Compound	Space group	Case	Functional	Remark	Result
CoGe2Ni2	C2/c	-	r2SCAN	-	formation energy per atom -0.18 eV atom⁻¹
pyrochlore O7Sc2Si2	Fd-3m	-	r2SCAN	-	bulk modulus B0 267 GPa
CoSi2Tc	P2_1	without spin polarization	r2SCAN	-	density ρ 7.30 g/cc; E_coh 5.53 eV atom⁻¹; electronic DOS g(EF) 0.559 per eV per atom
Ag5SrTi3	Cmcm	-	r2SCAN	-	density ρ 7.09 g/cc; energy above the convex hull of competing phases 52 meV/atom; E_coh 3.43 eV atom⁻¹; electronic DOS g(EF) 0.32 per eV per atom
Br7CdLi7Mn6S7	R3	-	r2SCAN+U+rVV10	-	bulk modulus B0 39 GPa
CaLiSSb	P4/nmm	-	r2SCAN	-	net spin moment 0.00 μB/atom
MnHfO3	R3c	-	r2SCAN+U	-	net spin moment 0.00 μB/atom
NiPd	P4/nmm	-	r2SCAN	-	net spin moment 0.52 μB/atom
HfMnZn2	P63mc	compare: mixture	PBEsol against the same mixture relaxed again	-	formation energy with respect to competing phases (PBEsol) 68 meV/atom
Cr2Ir3Ti	P6_3/mmc	-	r2SCAN	-	density ρ 14.30 g/cc; energy above the convex hull of competing phases 249 meV/atom; E_coh 5.78 eV atom⁻¹; electronic DOS g(EF) 0.85 per eV per atom
SrBi2NiSe5	P21/m	-	r2SCAN	the magnetic order is undecided	net spin moment 0.00 μB/atom
N2O7W	P2_1	-	r2SCAN+rVV10	-	net spin moment 0.00 μB/atom